DFT results

amorphous HfO2 with 6.7 OH groups/nm², surface O atom (bonded to H and Hf, and to Hf of the adsorbate; 0.1 Å above the adsorbate-free surface's top heavy atom) beside reacted Hf(NEtMe)4 (turned into C12H33HfN4 (with H from the slab, on O)), areal coverage of 0.42 per square nanometer
functional: r2SCAN ΔSCF on r2SCAN+rVV10 geometries
remark: its lab check passed, but had no case like this; one small patch, and a learned potential made the glass; other products may be lower
BE(O 1s) relative to E_vac of the surface prior to adsorption (single-line experimental calibration): 536.08 eV
binding energy offset of the oxygen 1s photoemission peak from the substrate's own peak: 1.73 eV
initial-state component of the O 1s binding energy shift with respect to the substrate line: 0.70 eV
final-state component of the O 1s CLS (referenced to the substrate line): 1.03 eV

one Re atom on a free-standing trigonal-prismatic (1H) WSe2 monolayer missing one Se atom from its upper face
functional: HSE06+rVV10 on r2SCAN+rVV10 geometries
remark: not checked against measurements; from below, a trap on the path costs more to leave; assumes that the spin changes freely; leaving the opening costs more
through-layer migration barrier for an atom landing on the upper face, relative to its landing site: 2.50 eV
through-sheet diffusion barrier from below, starting at the landing site: 0.37 eV

isolated In adatom on Ir(111)
functional: r2SCAN+rVV10
shortest distance to an Ir atom at the most stable adsorption site: 2.78 Å
adatom z coordinate at its ground-state site, with the clean surface's topmost atom at z = 0: 2.29 Å
Bader charge at the preferred adsorption site: 0.57 e
abs(m_s) of the adatom from Hirshfeld partitioning, lowest-energy adsorption site: 0.00 Bohr magnetons
E(hcp) − E(fcc): -0.012 eV

WN (space group Pm-3m), Ar migration by the interstitial mechanism, at rest Ar takes a site of N and pushes that atom out, under 1 bar of Ar, as if the solution stayed dilute and no compound formed
functional: PBEsol + harmonic transition-state theory on rescaled r2SCAN geometries and vibrations
remark: not checked against measurements; the lowest interstitial has a host atom off its site, which may take a high barrier to reach; in the undisturbed crystal it would dissolve less, bind to vacancies much more strongly and perhaps move faster; the small cell strains the interstitial, raising its energy; one saddle of the network is mostly a move of host atoms, with an assumed prefactor; a lower path may have been missed; reaching this path from the most stable site may cost more
common logarithm of the permeability coefficient in atoms per metre per second at 100 °C: -150.5
common logarithm of the permeability coefficient in atoms per metre per second at 400 °C: -76.7
common logarithm of the permeability coefficient in atoms per metre per second at 800 °C: -42.5

hexagonal silicon carbide (space group No. 186), F_C at the Si core of the vacancy-type Frank partial, polytype 4H, Burgers vector b = 1/4[0001], line sense ⟨11-20⟩, fault lying in (0001), best core structure located, defects 12.3 Å apart along the core
functional: DFT-r2SCAN
remark: this method missed its lab check in Si
binding energy to the dislocation (positive = attractive) at a Fermi level 0.57 eV above the VBM: 2.39 eV
binding energy to the dislocation (positive = attractive) at a Fermi level 1.74 eV above the VBM: 3.30 eV

alpha-Al2O3 (space group R-3c), C on O's site, net spin 2 μB at charge 0 and 1 μB at charge -1
functional: DFT-HSE06
mass-weighted atomic displacement between the relaxed 0 and -1 charge states: 1.50 amu^½ Å
largest shift in atomic position between the relaxed 0 and -1 charge states: 0.11 Å

W on Hf's site near the interface of amorphous HfO2 on monolayer WS2, 2.2 Å into the amorphous HfO2 from interface 1, at a site bonded to 7 O
functional: HSE06+D3(BJ)
remark: one site in one model; the defect moves or rebonds away from this site; not converged with the cell's size; its depth differs with its charge; this method missed its lab check
effective Hubbard correlation energy U of the defect at charge +1: 0.61 eV
effective Hubbard correlation energy U of the defect at charge 0: -0.41 eV

α-cristobalite SiO2(101) surface with 4.9 single silanol groups per nm², band of the C-C stretch of CH3 bonded to C (one mode per cell) at the reacting site after the step O-MoCl4* + BEt3 → O-MoEtCl3* + BEt2Cl (earlier: MoCl5 binds at O-H and loses Cl as HCl), A_cell = 1.6 nm²
functional: DFT-PBEsol
remark: such values missed their lab check in r2SCAN+rVV10; the product may have lower forms
band position (harmonic approximation): 982 cm⁻¹

one additional C atom incorporated in an amorphous Ta4N matrix, one periodic cell, energetically preferred site, d(Ta) = 2.16, 2.18, 2.19, 2.22, 2.25, 2.28 Å, ZPE-uncorrected
functional: RPBE on rescaled r2SCAN geometries
remark: not checked against measurements; a cell of the glass isn't fully settled; a most stable site has a host atom moved to another place, and a lower one may have been missed; a learned potential made the glass
per-atom solution energy at the ground-state site, relative to diamond: -1.45 eV

otherwise hydrogen-covered silicon (110) face, band of the bend of SiH bonded to three Si (4 modes per cell) beside the reacting site before the step PH3(g) → PH2* + H* (at two bonded surface atoms (bare Ge and bare Ge)), A_cell = 1.3 nm²
functional: DFT-PBEsol
remark: not checked against measurements; rough, from few k-points
infrared band strength per cell, summed over the two in-plane axes: 1200 km/mol

atomic H adsorbed on Mo(321) precovered with 16.2 B per nm², 1.11 nm² cell
functional: rev-vdW-DF2
remark: the search may have missed a lower arrangement of the layer
shortest interfacial H–Mo bond, adsorbate H to surface Mo: 1.93 Å

HfO2/Si(001), O atom (bonded to 2 Hf at 1.94 to 1.97 Å with an angle of 136°; 2.4 Å from the defect's centre; 7.0 Å into the amorphous HfO2 from the interface) at an O vacancy (charge 0; 5.3 Å into the amorphous HfO2 from the interface) in a stack
functional: r2SCAN ΔSCF on HSE06 geometries
remark: atoms' shifts narrowly missed their lab check; one small model of the interface
oxygen 1s binding energy minus its average over the interior of the amorphous HfO2 lacking the defect: -0.83 eV